Formula	Case	Theory	Remark	Adsorption energy for molecular (undissociated) adsorption, negative if favourable [eV]
clean Ru(0001)	RuO4 adsorbed on a full inhibitor layer of trichloro(propyl)silane (bound by Si(nPr)Cl3 → SiC3H7Cl* + 2 Cl*; 1.3 per nm²), less one molecule per cell,, 1.57 nm² cell	rev-vdW-DF2//r2SCAN+rVV10	not checked against measurements	-4.19
clean W(110)	tricarbonyl(trimethylenemethane)ruthenium adsorbed, 1.13 nm² cell	r2SCAN+rVV10	the adsorbed molecule has a nearly broken bond	-6.13
bare TiN(100) slab	MoCl5 adsorbed on a full inhibitor layer of thiophene (bound by thiophene → C4H3S* + ½ H2; 3.9 per nm²), 1.78 nm² cell	r2SCAN+rVV10	not checked against measurements	-2.95
a-TiO2 slab with 4.1 surface OH per nm²	tricarbonyl(trimethylenemethane)ruthenium adsorbed on a full inhibitor layer of trimethoxy(propyl)silane (bound by Si(nPr)(OMe)3 + H* → SiC5H13O2* + CH4O; 2.0 per nm²), 1.46 nm² cell	rev-vdW-DF2//r2SCAN+rVV10	not checked against measurements; one patch of a glass that a learned potential made	-0.59